DFT results

At the r²SCAN, Reuss's bound at 300 K level, MnCo3B4 in #6 shows a bulk modulus (Reuss bound) at 300 K calculated with r²SCAN of 247.7 GPa.
According to Boltzmann equation in r²SCAN, with Al's mass set to 45, orthorhombic GdAlO3 (temperature: 300, grain: 20, mass of: Al, mass: 45.0) (remark: without scattering by spins) has a phonon thermal conductivity along the b axis at T = 300 K from r²SCAN Boltzmann transport calculations with the mass of one atomic species modified of 9.47 W/m-K, a r²SCAN Boltzmann transport lattice thermal conductivity κ_lat along c at 300 K with an artificial mass for one element of 10.19 W/m-K and a mean LTC at 300 K and 20 nm grain size from BTE calculations with the r2SCAN meta-GGA after changing one element's atomic mass of 3.25 W/m-K.